Computed values

compound, space group, theory, result
Li1 O4 Si1 Y1, No. 82, DFT (r2SCAN), shear elastic modulus 67 GPa; Young's modulus (Y) 171 GPa
Bi1 K1, No. 14, r²SCAN+rVV10, V/N 40 A^3/atom